First-principles data

Crystal, Symmetry, Functional, Remark, Magnetic moment [Bohr magnetons per atom], measured
Cs₂SnI₆, Fm3̄m, r2SCAN+rVV10, -, 0.0, -
Sc4MgNi, F-43m, r²SCAN, the magnetic order is undecided, 0.2, -
Sc₂Co₅AlB₂, P4/mbm, r²SCAN, -, 0.0, -
Mn₂Fe₂₁B₆, Fm3̄m, r²SCAN, the magnetic order is undecided, 1.5, -
rock salt LiI, -, r²SCAN, -, 0.0, -
LaPtSi₂, Cmcm, r²SCAN, -, 0.0, -
ordered K₁.₅Li₁.₅P, P3m1, r²SCAN, -, 0.0, -
MnGaGe, P4/nmm, r²SCAN, -, 0.0, saturation moment per atom 0.553 μB (Cu2Sb type)
K₂MgSiSe₄, I4̄2m, HSEsol, -, 0.0, -
Ti₂NH, P3m1, r²SCAN, -, 0.0, -
YAgHg2F8, I4/mmm, r²SCAN, -, 0.0, -
SnV2O6, C2/m, r2SCAN+U, -, 0.0, -
hübnerite (MnWO₄), -, r²SCAN, -, 0.0, -
tetragonal Heusler Rh₂FeSn, -, r²SCAN, -, 1.0, "saturation moment per atom 0.76 μB (tetragonally distorted Heusler, from low-field study)"
heideite (FeTi₂S₄), -, r²SCAN, -, 0.3, -
CaCu₃Sn₄O₁₂, Im3̄, r2SCAN+U+rVV10, -, 0.1, -
Na5Ni9O16, P2/m, r²SCAN, -, 0.2, -
Sr₃B₂N₄, Pm3̄m, r²SCAN, -, 0.0, -
Ra₂GaSbS₅, Pnma, r2SCAN+rVV10, -, 0.0, -
CsK2Au3Sb2, R-3m, r2SCAN+rVV10, -, 0.0, -
h-YInO₃, -, HSE06, -, 0.0, -
C11b Ti₂Pd, -, r²SCAN, -, 0.0, -
Ba₃Bi₂TeO₉, P3̄c1, r²SCAN, -, 0.0, -
Ag₂CdSnSe₂S₂, C2, r²SCAN, -, 0.0, -